First-principles data

FeSi-type CrSi
functional: PBEsol
electronic density of states near the Fermi level (within about 0.2 eV): 1.048 states/eV per atom

Y2IrNiB2N2 in P-4m2, no. 115
functional: r2SCAN
electronic density of states near the Fermi level (within about 0.2 eV): 0.311 states/eV per atom